Simulation summary

BiSb3Te6 in Pm by LDA (VWN) (remark: doubtful: it includes the strain energy of another functional's geometry) → excess enthalpy over a mechanical mixture of R-3m Bi2Te3 and R-3m Sb2Te3 1.404 meV/atom